At the r²SCAN level, NdLuSc2O6 (Pmn21) shows a volume of 12.4 Å³/atom.
At the r²SCAN level, MoTaB2 (Amm2, #38) shows a density of 11.53 g/cm³, an energy above competing phases of -5 meV/atom, a cohesive energy of 7.20 eV/atom and a states at Fermi level of 0.37 per eV per atom.
According to phonons at Γ and the response to a field (r²SCAN), Mg3Bi2 (I-42d) (temperature: 600, bands: hse06, carriers: holes, doping: 19) has a static permittivity, as AMSET was given it of 15.7 and a polar phonon's effective energy of 27 meV.
According to r²SCAN+rVV10, 2H-WTe2 has a shear modulus of 20 GPa and a Young's modulus of 50 GPa. Experiment gives WTe2 (Pmn21) a Young's modulus of 149.1 GPa (monolayer).
At the r²SCAN+rVV10 level, orthorhombic InS (Pnnm, #58) shows a theoretical Kane energy of the transition across the least direct gap of 4.12 eV.
According to r²SCAN, NbAl5Li6O12 (R3m, #160) has a volume of 8.3 Å³/atom.
According to r²SCAN, gamma-Be2BO3F has a density of 2.24 g/cm³, an energy above competing phases of -54 meV/atom and a cohesive energy of 6.32 eV/atom.
At the Boltzmann equation in r²SCAN level, Ta7YO19 (P-6c2, #188) (temperature: 300) shows a mean width of the phonons, as a share of their frequency, in r2SCAN at 300 K of 4.8 % and a share of the lattice thermal conductivity that is tunnelling between modes at 300 K by the Boltzmann equation in r2SCAN of 32.70 %.
According to r²SCAN, MnHg2Te3 (Imm2, #44) has a volume of 33.9 Å³/atom.
At the GW (G0W0@r²SCAN) level, β-GaS (P63/mmc, #194) (start: r²SCAN) shows a theoretical band gap of 3.03 eV. In the lab, it shows a band gap of 2.53 eV.
According to r²SCAN+rVV10, Sr3LaGe4O12 (Im-3m) has a least plasma energy over polarisations of 3.43 eV, a ratio of the second-greatest to the greatest of the three principal plasma energies of 1, a share of sunlight that a flat surface absorbs of 61 %, a transmittance of daylight through a film 10 nm thick of 98 %, a plasmonic quality −ε1/ε2 at 633 nm of 0.00 and a reflectance at 633 nm of 0.00 %.
According to r²SCAN, RePa2C2 (I4/mmm, #139) has a volume of 16.2 Å³/atom.
According to PBEsol, WTi2MgN4 (P63/mmc, #194) (wavelength: 633, thickness: 10) has a mean absorption of a small sphere in water from 400 to 700 nm of 14.8 μm² per μm³, a mean absorption of a small sphere in water from 700 to 1350 nm of 10.6 μm² per μm³ and a mean ε2 of the transitions between bands from 800 to 2500 nm of 18.2.
At the r²SCAN0, of the electrons alone, at long wavelengths level, Hf2ZrO6 (C2/m) shows a refractive index of 1.872 and a birefringence of 0.065.
According to HSE06, CdGe8Se2 (P-3m1) has a theoretical band gap of 0.43 eV.
According to PBEsol, ScMgNiGa2Al10 (P4mm) has a formation energy of -0.23 eV/atom.